| Formula | Case | Functional | Remark | Film energy relative to the polar orthorhombic phase (Pca2_1) film [meV per formula unit] |
|---|---|---|---|---|
| antipolar Pbca-Hf₀.₅Zr₀.₅O₂ with 12.5% of the host cations replaced by lanthanum and 3.12% of the oxygen sites left vacant to compensate | clamped to the polar phase's (001) plane at +2% biaxial strain, in its own lowest orientation, one quasi-random Hf14Zr14La4O62 cell | HSE06 on r²SCAN+rVV10 geometries | not checked against measurements; the polar phase is strongly distorted | 0.9 |
| monoclinic (P21/c) ZrO2 with Ga on 6.25% of the cation sites and compensating vacancies on 1.56% of the O sites | clamped to the polar phase's (111) plane at +2% biaxial strain, in its own lowest orientation, one quasi-random Zr30Ga2O63 cell | HSE06 on r²SCAN+rVV10 geometries | not checked against measurements | 4.9 |
| antipolar Pbca-HfO₂ with 6.25% of the host cations replaced by calcium and 3.12% of the oxygen sites left vacant to compensate | clamped to the polar phase's (001) plane at -2% biaxial strain, in its own lowest orientation, one quasi-random Hf30Ca2O62 cell | HSE06 on r²SCAN+rVV10 geometries | not checked against measurements | -55.9 |
| antipolar orthorhombic (Pbca) Hf0.5Zr0.5O2 with Ba on 3.12% of the cation sites and compensating vacancies on 1.56% of the O sites | clamped to the polar phase's (001) plane at +3% biaxial strain, in its own lowest orientation, one quasi-random Zr16Hf15BaO63 cell | DFT-LDA | not checked against measurements | -40.6 |
| t-HfO₂:Mg (P42/nmc) with 6.25% Mg on the cation sublattice and 3.12% charge-compensating V_O on the O sublattice | clamped to the polar phase's (111) plane at 0% biaxial strain, in its own lowest orientation, one quasi-random Hf30Mg2O62 cell | r²SCAN+rVV10 | this method missed its lab check; the tetragonal cell is distorted, and is tetragonal only on average | 18.1 |
| antipolar Pbca-ZrO₂ with 6.25% of the host cations replaced by indium and 1.56% of the oxygen sites left vacant to compensate | clamped to the polar phase's (111) plane at -2% biaxial strain, in its own lowest orientation, one quasi-random Zr30In2O63 cell | r²SCAN+rVV10 | not checked against measurements | -15.0 |
| Hf₀.₅Zr₀.₅O₂:Sr (3.12 cat%) in the monoclinic P21/c phase with compensating V_O on 1.56% of sites | clamped to the polar phase's (001) plane at +2% biaxial strain, in its own lowest orientation, one quasi-random Zr16Hf15SrO63 cell | r2SCAN meta-GGA | not checked against measurements | -71.2 |
| antipolar orthorhombic (Pbca) ZrO2 | clamped to the polar phase's (101) plane at -2% biaxial strain, in its own lowest orientation | r2SCAN meta-GGA | not checked against measurements | -19.4 |